PBEsol gives Rb2PdBrCl2I [Amm2] an enthalpy of formation of -1.32 eV/atom.
r²SCAN-L gives W4GeC [P2/c] (remark: doubtful: it includes the strain energy of another functional's geometry) an enthalpy of formation of 0.43 eV/atom.
PBEsol predicts that Ba2HfFeO6 [Fm-3m] has an enthalpy of formation of -2.75 eV/atom.
PBEsol gives InAl5PAs5 [Pmm2] an enthalpy of formation of -0.40 eV/atom.
r2SCAN predicts that Pd7AlGe2 [I4/mmm] has an enthalpy of formation of -0.56 eV/atom.
HSE06 gives LaSc2ZnN [P4/mmm] an enthalpy of formation of -0.81 eV/atom.
r²SCAN+D3(BJ) gives RbH2I [Pmmn] (remark: doubtful: it relaxed to a cell whose proportions differ from the given one's by over 8%) an enthalpy of formation of -0.94 eV/atom.
PBEsol gives SrLaF5 [C2/c] an enthalpy of formation of -4.04 eV/atom.